Task: estimate the ωB97M-V//r²SCAN+rVV10 result for CF3COOH on trimethylsilylated α-cristobalite SiO2(101) (2.4 OSiMe3 and 2.4 OH per nm²) (coverage 0.61 per nm², reacted: C3H4O2F3 (with CH3 from the surface, on Si)) (remark: not checked against measurements; one of several forms of this termination; other products may be lower).
Answer: reactive chemisorption energy, gas-phase reference (negative = exothermic) -1.79 eV